Relaxed structures from a DFT study of interstitial Be at the In core of the 90° Shockley partial in InP (F-43m)

They can include metastable forms and reference structures, such as a clean host or a free molecule. Learned potentials proposed many of the starting structures, and made any amorphous part.

The host after the guest has left (288 In and 288 P atoms), relaxed in r2SCAN:
576
Lattice="20.4103 -20.5032 0.021 22.9027 20.5032 -0.0398 0 0 16.707" pbc="T T T"
P 16.277 -14.082 0.027
P 23.508 -14.091 0.019
In 18.699 -13.229 0.021
In 25.892 -13.194 0.034
P 11.416 -10.657 0.035
P 18.673 -10.668 0.019
P 25.87 -10.645 0.028
In 13.842 -9.789 0.038
In 21.088 -9.815 0.02
In 28.275 -9.814 0.043
P 21.136 -7.254 0.01
P 28.3 -7.259 0.029
P 13.894 -7.22 0.049
In 8.95 -6.356 0.016
In 16.334 -6.386 0.019
In 23.545 -6.391 0.013
In 30.699 -6.426 0.04
P 30.778 -3.859 0.019
P 37.69 -3.922 0.006
P 16.484 -3.832 0.011
P 23.694 -3.829 -0.006
In 18.929 -2.976 0.001
In 26.1 -2.952 -0.003
P 19.364 -0.443 -0.002
In 21.767 0.45 -0.008
P 36.875 2.945 0.001
P 7.929 2.989 0.016
P 22.072 2.999 0
P 15.001 3.115 0.015
In 17.377 3.909 0.006
In 24.488 3.875 -0.004
In 39.289 3.862 -0.02
P 10.252 6.447 0.046
P 24.599 6.43 0.003
P 31.882 6.37 0.047
P 17.441 6.452 0.022
In 12.654 7.254 0.03
In 19.831 7.291 0.008
In 27.019 7.276 0.007
In 34.306 7.263 0.003
P 12.645 9.797 0.023
P 19.84 9.842 0.015
P 27.053 9.837 0.001
In 22.235 10.702 0
In 29.472 10.696 0.014
P 22.181 13.26 -0.009
P 29.439 13.258 -0.009
In 17.389 14.033 0.007
In 24.586 14.114 -0.017
In 19.635 17.502 -0.028
In 11.269 -2.892 0.099
In 31.866 3.791 0.118
In 10.29 3.899 0.07
In 15.039 10.632 0.053
P 15.003 13.182 0.102
In 33.18 -3.081 0.294
P 10.572 -0.425 0.317
P 33.926 -0.609 0.903
P 35.997 -0.621 1.746
P 15.655 -0.367 1.93
P 30.042 -0.489 2.012
P 6.985 -0.424 2.026
P 22.987 -0.431 2.038
In 4.614 0.43 2.032
In 18.113 0.441 2.032
In 25.414 0.455 1.987
In 40.871 0.455 2.029
In 23.227 17.527 2.047
P 22.879 20.079 2.012
P 17.625 -17.5 2.095
In 20.037 -16.642 2.097
P 19.911 -14.087 2.106
P 27.075 -14.062 2.107
In 15.027 -13.257 2.118
In 22.319 -13.235 2.109
P 15.035 -10.679 2.128
P 22.283 -10.677 2.107
P 29.445 -10.681 2.129
In 31.85 -9.888 2.118
In 10.214 -9.753 2.127
In 17.464 -9.821 2.112
In 24.682 -9.812 2.117
P 31.84 -7.351 2.112
P 17.523 -7.258 2.112
P 24.717 -7.256 2.103
P 10.229 -7.168 2.108
In 19.948 -6.401 2.103
In 27.117 -6.413 2.11
In 12.67 -6.288 2.111
P 27.224 -3.854 2.087
P 5.198 -3.832 2.103
P 20.105 -3.844 2.095
P 12.739 -3.705 2.091
In 36.51 -3.134 2.108
In 22.528 -2.967 2.082
In 29.62 -3.032 2.104
In 7.611 -2.911 2.097
In 15.246 -2.903 2.055
P 4.373 2.988 2.074
P 18.48 2.986 2.099
P 25.715 3.003 2.068
In 35.54 3.731 2.087
In 28.167 3.837 2.079
In 6.749 3.891 2.08
In 13.821 3.865 2.127
In 20.883 3.851 2.09
P 35.504 6.328 2.08
P 13.833 6.423 2.12
P 20.997 6.41 2.097
P 28.244 6.404 2.089
In 9.061 7.276 2.126
In 16.229 7.253 2.113
In 23.398 7.282 2.093
In 30.677 7.252 2.14
P 16.24 9.803 2.133
P 23.43 9.841 2.091
P 30.705 9.833 2.105
In 18.63 10.665 2.105
In 25.84 10.698 2.089
P 18.584 13.22 2.104
P 25.8 13.257 2.076
In 20.97 14.096 2.082
In 28.215 14.12 2.082
P 20.839 16.654 2.061
In 34.221 -6.533 2.235
P 11.432 3.043 2.168
P 33.03 2.892 2.256
P 34.163 -3.994 2.416
In 32.347 0.424 2.652
In 10.843 0.594 2.695
P 39.561 -0.43 4.036
In 37.082 0.436 3.989
In 8.354 0.594 3.961
P 19.362 -0.425 4.096
P 26.445 -0.43 4.138
In 21.792 0.445 4.115
In 28.829 0.438 4.05
In 39.286 3.848 4.135
P 24.435 16.658 4.141
In 19.635 17.534 4.136
P 21.224 -17.51 4.188
In 23.626 -16.653 4.193
P 16.274 -14.095 4.197
P 23.504 -14.099 4.201
In 18.695 -13.238 4.192
In 25.899 -13.244 4.21
P 11.42 -10.669 4.208
P 18.675 -10.678 4.197
P 25.851 -10.692 4.204
In 28.248 -9.866 4.216
In 13.833 -9.757 4.21
In 21.089 -9.823 4.195
P 21.139 -7.264 4.19
P 28.246 -7.324 4.2
P 13.86 -7.173 4.222
In 30.658 -6.587 4.208
In 16.311 -6.355 4.183
In 23.543 -6.395 4.191
In 9.03 -6.227 4.193
P 30.64 -4.063 4.177
P 37.7 -3.896 4.209
P 16.432 -3.792 4.165
P 23.686 -3.838 4.176
P 9.064 -3.622 4.165
In 3.936 -2.98 4.18
In 18.899 -2.956 4.169
In 26.09 -2.977 4.173
P 3.535 -0.438 4.159
In 1.131 0.442 4.155
In 14.714 0.409 4.154
P 14.921 2.981 4.231
P 22.087 2.996 4.165
P 29.356 2.957 4.191
P 36.846 2.979 4.154
P 7.875 3.113 4.195
In 17.31 3.838 4.195
In 10.267 3.944 4.231
In 24.504 3.866 4.157
P 17.407 6.397 4.2
P 24.616 6.429 4.173
P 10.254 6.487 4.229
In 34.308 7.248 4.175
In 12.651 7.294 4.191
In 19.801 7.257 4.184
In 27.034 7.291 4.174
P 12.639 9.834 4.197
P 19.826 9.814 4.189
P 27.079 9.86 4.173
In 15.047 10.62 4.226
In 22.221 10.686 4.179
In 29.501 10.743 4.185
P 22.172 13.243 4.17
P 29.508 13.324 4.165
In 17.391 14.051 4.196
In 24.574 14.103 4.162
In 11.643 -2.877 4.273
In 31.849 3.782 4.34
P 31.878 6.361 4.252
P 15.024 13.161 4.276
In 32.926 -3.119 4.496
P 12.318 -0.412 4.494
P 32.255 -0.628 5.129
P 30.179 -0.624 5.956
P 36.127 -0.492 6.14
P 7.236 -0.37 6.091
In 40.788 0.443 6.136
In 29.583 -3.118 6.249
In 7.645 -2.907 6.221
P 15.909 -0.431 6.23
P 22.913 -0.416 6.242
In 4.787 0.441 6.2
In 18.284 0.432 6.232
In 25.332 0.468 6.244
P 25.811 13.264 6.248
In 28.227 14.132 6.246
P 20.826 16.658 6.229
In 23.214 17.525 6.224
P 22.804 20.069 6.159
P 17.592 -17.507 6.268
In 20.011 -16.65 6.269
P 19.898 -14.094 6.283
P 27.083 -14.05 6.316
In 15.072 -13.211 6.288
In 22.307 -13.241 6.287
P 22.275 -10.684 6.287
P 29.448 -10.667 6.313
P 15.051 -10.644 6.292
In 31.856 -9.879 6.319
In 10.217 -9.755 6.293
In 17.477 -9.798 6.281
In 24.675 -9.825 6.289
P 24.707 -7.271 6.28
P 31.844 -7.336 6.319
P 10.232 -7.168 6.285
P 17.522 -7.236 6.269
In 19.948 -6.39 6.272
In 27.108 -6.445 6.29
In 12.674 -6.288 6.346
P 27.191 -3.891 6.272
P 5.221 -3.811 6.26
P 20.099 -3.831 6.254
In 22.522 -2.959 6.26
In 36.504 -3.041 6.282
In 15.282 -2.918 6.297
P 4.394 2.987 6.261
P 11.422 3.045 6.333
P 18.511 2.99 6.271
P 25.683 3.011 6.26
In 6.758 3.906 6.306
In 13.784 3.947 6.304
In 20.904 3.86 6.256
In 28.124 3.862 6.251
In 35.637 3.854 6.285
P 21.006 6.418 6.269
P 28.231 6.422 6.27
P 35.556 6.414 6.265
P 13.838 6.48 6.277
In 9.065 7.293 6.318
In 16.242 7.269 6.29
In 23.408 7.283 6.26
In 30.662 7.275 6.315
P 16.242 9.815 6.315
P 23.438 9.844 6.264
P 30.701 9.848 6.279
In 18.635 10.66 6.277
In 25.849 10.702 6.26
P 18.59 13.21 6.275
In 20.968 14.101 6.255
In 34.234 -6.525 6.381
P 12.755 -3.71 6.432
P 33.218 2.948 6.437
P 34.189 -3.979 6.493
In 33.845 0.472 6.823
In 12.055 0.602 6.883
P 26.642 -0.424 8.248
In 29.127 0.444 8.193
In 37.357 0.413 8.179
In 14.544 0.602 8.152
P 8.851 -3.802 8.35
P 23.694 -3.829 8.347
P 3.527 -0.433 8.254
P 39.743 -0.445 8.281
In 1.103 0.436 8.278
In 8.183 0.414 8.309
In 21.766 0.45 8.346
P 29.391 2.986 8.317
In 24.487 3.874 8.349
In 39.289 3.862 8.334
P 22.181 13.26 8.344
P 29.439 13.257 8.345
In 24.586 14.114 8.336
P 24.451 16.67 8.312
In 19.635 17.502 8.326
P 21.214 -17.513 8.352
In 23.612 -16.651 8.361
P 16.277 -14.082 8.381
P 23.508 -14.091 8.372
In 18.699 -13.229 8.375
In 25.892 -13.195 8.388
P 11.416 -10.658 8.389
P 18.673 -10.668 8.373
P 25.87 -10.645 8.382
In 13.842 -9.789 8.392
In 21.088 -9.815 8.374
In 28.274 -9.814 8.397
P 21.136 -7.254 8.364
P 28.3 -7.259 8.383
P 13.894 -7.22 8.403
In 8.95 -6.357 8.37
In 16.334 -6.386 8.373
In 23.545 -6.391 8.366
In 30.699 -6.426 8.393
P 30.778 -3.859 8.373
P 37.69 -3.922 8.36
P 16.484 -3.832 8.365
In 3.961 -2.97 8.352
In 18.929 -2.976 8.355
In 26.1 -2.952 8.351
P 19.363 -0.443 8.352
P 36.874 2.945 8.354
P 7.93 2.989 8.37
P 22.072 2.999 8.354
P 15.001 3.115 8.369
In 10.291 3.899 8.424
In 17.376 3.909 8.359
P 10.252 6.447 8.399
P 24.599 6.429 8.356
P 31.882 6.37 8.401
P 17.441 6.452 8.375
In 12.653 7.254 8.384
In 19.831 7.291 8.362
In 27.019 7.276 8.361
In 34.306 7.263 8.357
P 12.645 9.797 8.377
P 19.84 9.842 8.368
P 27.052 9.837 8.354
In 15.039 10.632 8.407
In 22.235 10.702 8.353
In 29.471 10.695 8.368
In 17.389 14.032 8.36
In 11.27 -2.895 8.452
In 31.866 3.791 8.472
P 15.003 13.182 8.456
In 33.18 -3.081 8.648
P 10.573 -0.427 8.67
P 33.926 -0.609 9.256
P 35.997 -0.621 10.1
P 15.654 -0.367 10.285
In 25.414 0.455 10.341
P 17.625 -17.5 10.448
P 27.224 -3.854 10.44
P 20.105 -3.844 10.448
P 12.739 -3.706 10.445
In 22.528 -2.967 10.436
In 15.246 -2.903 10.408
P 30.042 -0.489 10.366
P 6.984 -0.424 10.38
P 22.988 -0.431 10.391
In 4.612 0.429 10.384
In 18.112 0.441 10.385
In 40.871 0.455 10.383
P 4.373 2.988 10.427
P 25.715 3.003 10.421
In 35.54 3.731 10.441
In 28.167 3.837 10.432
In 6.749 3.89 10.434
In 20.883 3.851 10.443
P 35.504 6.328 10.433
P 28.244 6.404 10.443
In 23.398 7.282 10.447
P 23.43 9.841 10.444
In 25.84 10.698 10.442
P 25.8 13.256 10.429
In 20.97 14.096 10.436
In 28.215 14.119 10.435
P 20.839 16.654 10.414
In 23.227 17.527 10.4
P 22.879 20.079 10.366
In 20.036 -16.642 10.45
P 19.911 -14.087 10.459
P 27.076 -14.063 10.461
In 15.027 -13.257 10.471
In 22.319 -13.235 10.462
P 15.035 -10.679 10.482
P 22.283 -10.677 10.461
P 29.445 -10.682 10.482
In 31.85 -9.888 10.471
In 10.214 -9.753 10.481
In 17.464 -9.821 10.466
In 24.682 -9.812 10.471
P 31.84 -7.351 10.466
P 17.523 -7.258 10.465
P 24.717 -7.256 10.457
P 10.229 -7.168 10.462
In 19.948 -6.401 10.456
In 27.117 -6.413 10.463
In 12.669 -6.288 10.465
P 5.197 -3.832 10.456
In 36.51 -3.134 10.462
In 29.62 -3.032 10.457
In 7.611 -2.91 10.45
P 11.431 3.044 10.524
P 18.479 2.986 10.452
In 13.82 3.865 10.482
P 13.833 6.423 10.473
P 20.997 6.41 10.45
In 9.061 7.275 10.48
In 16.229 7.252 10.467
In 30.677 7.252 10.494
P 16.24 9.803 10.487
P 30.705 9.833 10.458
In 18.63 10.665 10.459
P 18.583 13.22 10.457
In 34.221 -6.533 10.589
P 33.03 2.892 10.61
P 34.163 -3.994 10.769
In 32.347 0.424 11.006
In 10.841 0.595 11.046
In 37.082 0.436 12.343
In 8.355 0.594 12.314
P 19.363 -0.425 12.448
P 39.561 -0.43 12.39
In 28.829 0.438 12.404
P 21.224 -17.51 12.541
In 23.625 -16.653 12.546
In 18.695 -13.238 12.546
In 21.089 -9.823 12.549
P 21.139 -7.264 12.543
In 16.311 -6.355 12.536
In 23.543 -6.394 12.544
In 9.03 -6.226 12.546
P 30.64 -4.063 12.53
P 16.431 -3.792 12.518
P 23.686 -3.838 12.529
P 9.064 -3.621 12.518
In 3.936 -2.98 12.534
In 18.898 -2.956 12.522
In 26.09 -2.977 12.527
P 3.535 -0.438 12.513
P 26.445 -0.43 12.492
In 1.131 0.442 12.509
In 14.714 0.409 12.51
In 21.793 0.446 12.468
P 22.088 2.997 12.519
P 29.356 2.957 12.545
P 36.847 2.979 12.508
In 17.31 3.838 12.549
In 39.286 3.848 12.489
In 24.504 3.866 12.51
P 24.616 6.429 12.526
In 34.308 7.248 12.529
In 12.651 7.295 12.545
In 19.801 7.257 12.538
In 27.034 7.291 12.528
P 19.826 9.814 12.542
P 27.079 9.86 12.526
In 22.221 10.686 12.532
In 29.501 10.743 12.538
P 22.172 13.243 12.524
P 29.508 13.324 12.518
In 17.391 14.051 12.55
In 24.574 14.102 12.515
P 24.434 16.657 12.495
In 19.635 17.534 12.489
P 16.274 -14.095 12.551
P 23.504 -14.099 12.554
In 25.899 -13.244 12.563
P 11.42 -10.669 12.562
P 18.675 -10.678 12.551
P 25.851 -10.692 12.557
In 28.248 -9.866 12.569
In 13.833 -9.756 12.563
P 28.246 -7.324 12.553
P 13.86 -7.172 12.576
In 30.658 -6.587 12.562
P 37.7 -3.896 12.563
In 11.643 -2.874 12.626
P 14.922 2.981 12.585
P 7.873 3.113 12.551
In 10.264 3.944 12.587
P 17.407 6.398 12.554
P 31.878 6.361 12.605
P 10.254 6.487 12.583
P 12.638 9.835 12.55
In 15.047 10.62 12.58
P 15.024 13.161 12.63
In 31.849 3.782 12.693
In 32.926 -3.119 12.849
P 12.316 -0.408 12.847
P 32.255 -0.628 13.483
P 30.179 -0.624 14.309
P 7.237 -0.37 14.443
P 36.126 -0.492 14.494
In 40.789 0.443 14.49
P 22.804 20.069 14.513
P 17.592 -17.507 14.621
In 20.012 -16.65 14.623
P 19.898 -14.094 14.637
In 15.072 -13.211 14.642
In 22.307 -13.241 14.64
P 22.275 -10.684 14.64
P 15.052 -10.644 14.645
In 10.217 -9.754 14.647
In 17.477 -9.798 14.635
In 24.675 -9.824 14.642
P 24.707 -7.27 14.634
P 10.232 -7.167 14.638
P 17.522 -7.236 14.622
In 19.948 -6.39 14.625
In 27.108 -6.445 14.643
P 27.191 -3.891 14.626
P 5.221 -3.811 14.613
P 20.098 -3.831 14.607
In 29.583 -3.118 14.602
In 22.522 -2.959 14.614
In 36.504 -3.041 14.636
In 7.644 -2.907 14.574
P 15.912 -0.433 14.582
P 22.913 -0.416 14.596
In 4.787 0.441 14.553
In 18.288 0.432 14.585
In 25.332 0.468 14.598
P 4.393 2.987 14.614
P 18.511 2.99 14.624
P 25.683 3.011 14.613
In 20.904 3.86 14.609
In 28.124 3.863 14.605
In 35.637 3.854 14.639
P 21.006 6.419 14.623
P 28.231 6.423 14.624
P 35.556 6.414 14.619
P 13.839 6.481 14.631
In 16.242 7.269 14.644
In 23.408 7.284 14.614
P 23.438 9.844 14.618
P 30.701 9.848 14.633
In 18.635 10.66 14.631
In 25.849 10.702 14.613
P 18.59 13.21 14.629
P 25.811 13.264 14.601
In 20.968 14.101 14.608
In 28.227 14.132 14.599
P 20.826 16.658 14.582
In 23.214 17.525 14.578
P 27.083 -14.049 14.669
P 29.448 -10.667 14.666
In 31.856 -9.879 14.672
P 31.844 -7.335 14.672
In 34.234 -6.525 14.734
In 12.673 -6.287 14.699
In 15.28 -2.919 14.65
P 11.422 3.045 14.687
In 6.756 3.907 14.66
In 13.784 3.947 14.658
In 9.066 7.292 14.672
In 30.662 7.275 14.669
P 16.242 9.815 14.669
P 34.189 -3.979 14.847
P 12.753 -3.708 14.786
P 33.218 2.949 14.791
In 33.845 0.472 15.177
In 12.057 0.603 15.238
In 29.127 0.444 16.547
In 37.357 0.413 16.532
In 14.548 0.602 16.502
P 3.529 -0.433 16.608
P 26.642 -0.424 16.602
P 39.743 -0.445 16.635
In 1.105 0.435 16.632
P 21.214 -17.513 16.706
In 23.612 -16.651 16.715
P 8.851 -3.801 16.702
In 3.962 -2.97 16.706
In 8.182 0.414 16.662
P 29.391 2.986 16.67
P 24.452 16.67 16.666
